Simulation summary

crystal	symmetry	case	theory	refractive index at 420 nm (for photon energies below the direct gap)	birefringence Δn at 420 nm for a photon energy below the direct gap
Lu₆(BO₃)₄(CO₃)₂(C₂O₄)	P2₁/c	gap: HSE06, wavelength: 420, thickness: 500	r2SCAN with independent particles and HSE06's gap, at 420 nm	1.74	0.037